Calculated properties

orthorhombic VGaO₄ (Pnc2); r2SCAN; bulk modulus B: 200 GPa
orthorhombic In₂Sc₃N₅ (Immm), -1.5% biaxial strain in the (100) plane; HSEsol; calculated minimum direct energy gap: 2.235 eV
tetragonal Y₂SeO₆ (I4̄2m), -3% biaxial strain in the (110) plane; TPSSh; calculated band gap: 4.82 eV
LaFe4Al8 (I4/mmm), -0.75% biaxial strain in the (001) plane; PBEsol; energy relative to the unstrained structure: 1.691 meV/atom; mean in-plane stress σ_∥ (positive = tensile): -2.308 GPa